{"compound": "InGaZnO₄ in a low-density amorphous state at 4.75 g/cm³", "system": "Zn atom (bonded to 4 O; 3.82 Å from the defect) at an O vacancy (charge +2; the missing O was bonded to 1 In and 2 Ga; nearest metals In at 2.0 Å, Ga at 2.7 Å, Ga at 3.0 Å, Ga at 3.2 Å and Ga at 3.7 Å)", "method": "LAK on r2SCAN geometries", "remark": "such values missed their lab check; a learned potential made the glass; includes a lasting rearrangement of the glass", "⁶⁷Zn C_Q [MHz]": 32.4}
{"compound": "m-hafnia", "system": "Ni replacing Hf (Ni_{Hf}), total magnetization (μB): 1 for q = +1, 2 for q = 0", "method": "hybrid DFT (HSE06)", "remark": "the same atoms are lower as another defect; the spin is unsure; the carrier changes its orbital on the way; the host also self-traps holes; such barriers missed their lab check, and real ones can be far lower", "activation barrier for capture of a hole at charge 0, Marcus model [eV]": 0.05}
{"compound": "cluster of 4 Ru atoms on α-cristobalite SiO₂(101) with 4.9 surface F per nm²", "system": "most stable three-dimensional or standing geometry", "method": "r2SCAN+rVV10", "remark": "the program warned about an electronic state", "smallest Ru-Ru separation within the cluster [angstrom]": 2.26, "distance to the nearest surface O atom [angstrom]": 2.11, "cluster net charge from Bader analysis [e]": 0.34, "net Hirshfeld spin moment of the cluster [Bohr magnetons]": 4.0, "metal–support adhesion energy of the whole cluster, with the free cluster held in its adsorbed shape (positive if bound) [eV]": 1.86}
{"compound": "breaking of the Si-O bond in a cluster model of SiO₂, Si(OH)F₂-OSi(OH)₃, on reaction with HF₂⁻ in the aqueous phase", "system": "microsolvated by 3 extra waters, 1 mol/L etchant, associative route", "method": "ωB97M-V/C-PCM//B3LYP-D4", "remark": "this method missed its lab check; in ωB97M-V/SMD it lies below a neighboring minimum, so is no barrier from that side", "G_rel of the 3rd TS (H transfer, T = 25 °C, zero at separated reactants) [kJ mol⁻¹]": -0.3, "Gibbs free energy of the fourth transition state (Si-O bond cleavage) relative to the separated reactants at 25 °C [kJ mol⁻¹]": -8.2}
{"compound": "Ru(101̄1): cyclo[C(CHC)CHCHCHCHCH]* → cyclo[C(CHC)CHCCHCHCH]* + H*", "method": "RPBE//rev-vdW-DF2", "remark": "not checked against measurements", "surface reaction energy ΔE, each adsorbate in its own cell [eV]": 0.39}
{"compound": "atomic Cl adsorbed on Mo(110)", "method": "r2SCAN+rVV10//rev-vdW-DF2", "remark": "the same calculation in rev-vdW-DF2 missed its lab check", "E_ad (negative = bound) [eV]": -4.57, "E_f (vs. HCl(g), H₂(g)) [eV]": -2.30}
{"compound": "diamond cubic Si", "space_group": "Fd-3m", "system": "Al on Si's site next to a vacancy of Si, charge -1, spin 1, about D3d symmetry, nucleus: Si with 4 Si at 2.36 to 2.39 Å, 4.0 Å from the atom with the most spin, mean of 6 alike", "method": "r2SCAN on HSE06 geometries", "remark": "the ground state is unsure; the isotropic part lacks core polarization", "²⁹Si isotropic hyperfine coupling constant [MHz]": -4.22, "b(²⁹Si) (A∥ = a + 2b) [MHz]": -0.91}